Computed values

TiCaAsTe (space group #160) by r²SCAN (remark: the magnetic order is undecided) → maximum local magnetic moment 0.80 Bohr magnetons, magnetization 0.00 T, modulus of the electron spin polarization P(EF) 0.00 %, energy of the lowest non-ferromagnetic order relative to the ferromagnetic state -3 meV per magnetic atom
Ga3Zn5Sr2 (space group #99) by r²SCAN, quasi-harmonic to first order → direction-averaged linear expansion coefficient αL(300 K) computed with the r2SCAN functional 19.7 ×10⁻⁶ K⁻¹, average Grüneisen parameter at 300 K (r2SCAN) 1.71, αV BT (300 K, r²SCAN) 3.43 MPa/K
SnAuCu (space group #216), (331) facet by r²SCAN → E_surf 0.84 J/m2
Nb5TiC6 (space group #12), dilute Cr impurity by LDA → enthalpy of solution of Cr 0.88 eV, E_sol(Cr) at the solubility limit 1.26 eV, lattice volume change per dissolved chromium atom -4.6 Å³
DyTl3 (space group Pm-3m), (111) surface by r²SCAN → E_surf 0.57 J/m2
δ-TaN (space group #225), dilute O impurity by r²SCAN → change in supercell volume on replacing one nitrogen atom with oxygen 3.6 Å³
Mg8Hg3OsS12 (space group P1), (001) surface, another cut by r²SCAN → E_surf 0.49 J/m2
NdNi2In (space group Pmma) by r²SCAN → cell volume per atom 18.6 Å³/atom
Ga15ZnIr24La8 (space group #35) by r²SCAN → cell volume per atom 17.6 Å³/atom
KP (space group P212121) by r²SCAN → optical dielectric constant entering the Fröhlich polaron model 5.69, zero-frequency permittivity ε(0) used in polaron modelling 9.6, average LO phonon energy 19 meV
Cd3BeTe4 (space group P-43m) by r²SCAN+rVV10 → K0 46 GPa
W7Ti (space group #123), (100) facet by the study of adsorption in HSE06 (starting from r²SCAN's structures) → ΔE_ads(CO) at the HSE06 level -2.992 eV